First-principles data

BaLa2SnTe2 (P-3m1)
functional: DFT (r2SCAN)
compression modulus: 43 GPa

D03 Fe3Ga (Fm-3m), double counting: fixed, bands: r2scan, kelvin: 600
functional: r²SCAN+DMFT at 600 K with a fixed double counting, paramagnetic
Eg (DMFT, paramagnetic): 0.0 eV
largest screened local moment along one axis from paramagnetic DMFT: 2.32 Bohr magnetons
largest instantaneous local magnetic moment along one axis from DMFT: 2.62 Bohr magnetons

TaW7Si16 (I4/mmm)
functional: DFT (r2SCAN)
calculated bandgap energy: 0.00 eV

SnFe₇Nb₄ (P3̄m1)
functional: DFT-PBEsol
remark: the magnetic order is undecided
largest atomic magnetic moment: 1.48 Bohr magnetons
volume magnetization μ0M: 0.40 T
abs((N_↑ − N_↓)/(N_↑ + N_↓)) at EF: 16 %
energy of the lowest non-ferromagnetic order relative to the ferromagnetic state: -6 meV per magnetic atom